First-principles data

According to r2SCAN+rVV10, a (100)-oriented surface of ordered Mg$_{0.5}$Cd$_{0.5}$As$_4$ (space group P$\bar{1}$) has a valence band maximum below the vacuum level of 3.99 eV.
According to DFT (r2SCAN), BaY2Mg2C3 (space group R-3m) has an average volume per atom of 19.1 Å3/atom.
According to r2SCAN+U, Na$_2$CaMn$_3$Si$_6$O$_{18}$ (space group P1) has a magnetic moment per atom of 0.00 μB per atom.
According to r2SCAN+rVV10, PdZrF$_8$ (space group Pc) has an E$_{form}$ of -2.67 eV atom⁻¹.